Cd5S2Se3 (Imm2) by PET-MAD-S 1.6 (machine-learned potential) → volume 27.4 Å³ per atom
LaSbAs2O8 (I-4) by HSE06 → volume 12.7 Å³ per atom